DFT results

| crystal | space group | functional | result |
|---|---|---|---|
| MgCuAu4Zn2 | R-3m | r2SCAN meta-GGA | unscreened Drude plasma energy 7.93 eV; smallest eigenvalue of the unscreened plasma frequency tensor 6.87 eV; plasmonic FOM (−Re ε/Im ε) at 633 nm 1.7; solar absorptance of an opaque sample 19 %; visible transmittance T<sub>vis</sub> at a film thickness of 10 nm 33 %; hyperbolic bandwidth 0.00 eV |
| hexagonal GdCuSi | P6<sub>3</sub>/mmc, hexagonal | r2SCAN meta-GGA | unscreened Drude plasma energy 3.31 eV; smallest eigenvalue of the unscreened plasma frequency tensor 2.42 eV; position of the lowest plasmon resonance 14.97 eV; plasmonic FOM (−Re ε/Im ε) at 633 nm 0.49; solar absorptance of an opaque sample 48 %; visible transmittance T<sub>vis</sub> at a film thickness of 10 nm 48 % |
| tetragonal ZrMoSi | I4/mmm, tetragonal | r2SCAN meta-GGA | unscreened Drude plasma energy 4.45 eV; position of the lowest plasmon resonance 18.53 eV; plasmonic FOM (−Re ε/Im ε) at 633 nm 0.07; solar absorptance of an opaque sample 40 %; visible transmittance T<sub>vis</sub> at a film thickness of 10 nm 18 %; hyperbolic bandwidth 0.00 eV |
| Ti4Mn3Al | P4/mmm | r2SCAN meta-GGA | unscreened Drude plasma energy 3.17 eV; smallest eigenvalue of the unscreened plasma frequency tensor 2.23 eV; position of the lowest plasmon resonance 16.23 eV; solar absorptance of an opaque sample 43 %; visible transmittance T<sub>vis</sub> at a film thickness of 10 nm 16 %; hyperbolic bandwidth 0.00 eV |
| orthorhombic Ca<sub>3</sub>Cu<sub>9</sub>Al<sub>2</sub> | Immm, orthorhombic | r2SCAN meta-GGA | unscreened Drude plasma energy 4.92 eV; smallest eigenvalue of the unscreened plasma frequency tensor 2.85 eV; position of the lowest plasmon resonance 11.80 eV; plasmonic FOM (−Re ε/Im ε) at 633 nm 1.1; solar absorptance of an opaque sample 29 %; visible transmittance T<sub>vis</sub> at a film thickness of 10 nm 40 % |
| V4Mn3Rh | P4/mmm | r2SCAN meta-GGA | unscreened Drude plasma energy 4.27 eV; smallest eigenvalue of the unscreened plasma frequency tensor 4.14 eV; position of the lowest plasmon resonance 12.10 eV; plasmonic FOM (−Re ε/Im ε) at 633 nm 0.04; solar absorptance of an opaque sample 41 %; visible transmittance T<sub>vis</sub> at a film thickness of 10 nm 22 % |
| orthorhombic CaMgInSn | Pmmm, orthorhombic | r2SCAN meta-GGA | unscreened Drude plasma energy 6.26 eV; smallest eigenvalue of the unscreened plasma frequency tensor 5.67 eV; position of the lowest plasmon resonance 11.90 eV; plasmonic FOM (−Re ε/Im ε) at 633 nm 1.0; solar absorptance of an opaque sample 27 %; visible transmittance T<sub>vis</sub> at a film thickness of 10 nm 26 % |
| cubic WFe<sub>4</sub>Ni | F-43m, cubic | r2SCAN meta-GGA | unscreened Drude plasma energy 3.58 eV; position of the lowest plasmon resonance 16.09 eV; plasmonic FOM (−Re ε/Im ε) at 633 nm 0.13; solar absorptance of an opaque sample 37 %; visible transmittance T<sub>vis</sub> at a film thickness of 10 nm 17 %; mean interband ε″ (800–2500 nm) 59 |
| Ba2AgZn4Al3 | P-4m2 | r2SCAN meta-GGA | unscreened Drude plasma energy 4.22 eV; smallest eigenvalue of the unscreened plasma frequency tensor 3.42 eV; position of the lowest plasmon resonance 10.84 eV; plasmonic FOM (−Re ε/Im ε) at 633 nm 0.27; solar absorptance of an opaque sample 37 %; visible transmittance T<sub>vis</sub> at a film thickness of 10 nm 27 % |
| Sc2Mg2Pd3 | R-3m | r2SCAN meta-GGA | unscreened Drude plasma energy 4.29 eV; smallest eigenvalue of the unscreened plasma frequency tensor 3.92 eV; position of the lowest plasmon resonance 10.97 eV; plasmonic FOM (−Re ε/Im ε) at 633 nm 0.71; solar absorptance of an opaque sample 39 %; visible transmittance T<sub>vis</sub> at a film thickness of 10 nm 41 % |
| tetragonal Sr<sub>2</sub>Mg<sub>4</sub>Ga<sub>3</sub>Al | P-4m2, tetragonal | r2SCAN meta-GGA | unscreened Drude plasma energy 4.84 eV; smallest eigenvalue of the unscreened plasma frequency tensor 3.56 eV; position of the lowest plasmon resonance 11.48 eV; plasmonic FOM (−Re ε/Im ε) at 633 nm 0.22; solar absorptance of an opaque sample 36 %; visible transmittance T<sub>vis</sub> at a film thickness of 10 nm 30 % |
| tetragonal Mg<sub>3</sub>Zr<sub>12</sub>Zn | P4/mmm, tetragonal | r2SCAN meta-GGA | unscreened Drude plasma energy 2.55 eV; position of the lowest plasmon resonance 15.74 eV; plasmonic FOM (−Re ε/Im ε) at 633 nm 0.26; solar absorptance of an opaque sample 37 %; visible transmittance T<sub>vis</sub> at a film thickness of 10 nm 23 %; hyperbolic bandwidth 0.00 eV |
| monoclinic Ca<sub>2</sub>Ru<sub>2</sub>CAs<sub>2</sub> | C2/m, monoclinic | r2SCAN meta-GGA | unscreened Drude plasma energy 3.51 eV; smallest eigenvalue of the unscreened plasma frequency tensor 1.95 eV; position of the lowest plasmon resonance 13.00 eV; solar absorptance of an opaque sample 53 %; visible transmittance T<sub>vis</sub> at a film thickness of 10 nm 31 %; hyperbolic bandwidth 0.00 eV |
| rhombohedral LaTa<sub>2</sub>Ni<sub>9</sub> | R-3m, rhombohedral | r2SCAN meta-GGA | unscreened Drude plasma energy 2.56 eV; smallest eigenvalue of the unscreened plasma frequency tensor 2.41 eV; position of the lowest plasmon resonance 14.03 eV; plasmonic FOM (−Re ε/Im ε) at 633 nm 0.39; solar absorptance of an opaque sample 32 %; visible transmittance T<sub>vis</sub> at a film thickness of 10 nm 16 % |
| hexagonal SrRh<sub>6</sub>SbAs<sub>3</sub> | P-6m2, hexagonal | r2SCAN meta-GGA | unscreened Drude plasma energy 2.81 eV; smallest eigenvalue of the unscreened plasma frequency tensor 2.75 eV; position of the lowest plasmon resonance 17.86 eV; solar absorptance of an opaque sample 46 %; visible transmittance T<sub>vis</sub> at a film thickness of 10 nm 20 %; hyperbolic bandwidth 0.00 eV |
| tetragonal FePt<sub>5</sub>Cu<sub>2</sub> | I4/mmm, tetragonal | r2SCAN meta-GGA | unscreened Drude plasma energy 4.47 eV; smallest eigenvalue of the unscreened plasma frequency tensor 4.27 eV; position of the lowest plasmon resonance 23.24 eV; plasmonic FOM (−Re ε/Im ε) at 633 nm 0.40; solar absorptance of an opaque sample 30 %; visible transmittance T<sub>vis</sub> at a film thickness of 10 nm 15 % |